DFT results

InSbS [C2/m] was studied in rev-vdW-DF2, where its enthalpy of formation equals -0.36 eV/atom.

In<sub>3</sub>GaN<sub>3</sub>Sb [P3m1] was studied in HSEsol, where its computed E<sub>gap</sub> equals 0.00 eV.

WIrO<sub>4</sub> [Cmmm] (biaxial ε<sub>∥</sub> = +1%, (100) plane) was studied in LDA, where its density of states N(E) averaged over approximately E<sub>F</sub> ± 0.2 eV equals 0.286 states/eV per atom, its E<sub>strained</sub> − E<sub>unstrained</sub> equals 4.614 meV/atom and its mean in-plane stress σ<sub>∥</sub> (positive = tensile) equals 6.647 GPa.

ZrTi<sub>4</sub>S<sub>10</sub> [P-3m1] was studied in LDA, where its density of states N(E) averaged over approximately E<sub>F</sub> ± 0.4 eV equals 0.255 states/eV per atom.